Calculated properties

At the rev-vdW-DF2//r2SCAN+rVV10 level, a full inhibitor layer of aniline (bound by aniline → C6H6N* + H*, opening a bond of the surface) on methylated amorphous SiO2 (a model of SiOCH), with 2.8 Si-CH3 and 1.4 OH per nm² (1.45 nm² cell, 4.1 molecules per nm²) (remark: r2SCAN+rVV10 missed its lab check on layers' densities and losses; one patch of a glass that a learned potential made; sensitive to the site; the slab may have a lower form; this layer may not form) shows an average ΔE of reaction per molecule of -0.41 eV.
According to r2SCAN+rVV10, a full inhibitor layer of (dimethylamino)trimethylsilane (bound by SiMe3(NMe2) → SiC3H9* + C2H6N*) on Ru(0001)-(2×2)-O (0.25 ML, hcp sites) (1.76 nm² slab cell, inhibitor loading 1.1 molecules/nm²) (remark: this method missed its lab check on layers' densities and losses) has an average ΔE of reaction per molecule of -2.23 eV and a ΔE for re-adding the most weakly bound molecule to the layer of -2.23 eV.
According to ωB97M-V//r2SCAN+rVV10, a full inhibitor layer of methanesulfonic acid (bound by MeSO3H + OH* → CH3SO3* + H2O) on amorphous Al2O3 with 7.2×10¹⁴ OH/cm² (1.11 nm² slab cell, inhibitor loading 3.6 molecules/nm²) (remark: r2SCAN+rVV10 missed its lab check on layers' densities and losses; one patch of a glass that a learned potential made; the slab has a lower form) has an average ΔE of reaction per molecule of -1.08 eV and a ΔE for re-adding the most weakly bound molecule to the layer of -0.83 eV.